monoclinic Ca₃Ce₂ZrP₆ (space group C2/m) by DFT (r2SCAN) => Zr–P nearest-neighbor distance 2.71 Å, Ce–P nearest-neighbor distance 2.82 Å, Ca–P nearest-neighbor distance 2.92 Å
trigonal Cs₂RbH₃ (space group P3̄m1) by r2SCAN with spin–orbit coupling => spin splitting ΔEVB 0.00 meV, valence-band spin-splitting coefficient α 0.00 eV Å, spin splitting ΔCB 0.00 meV, spin-splitting parameter α of the conduction band 0.00 eV Å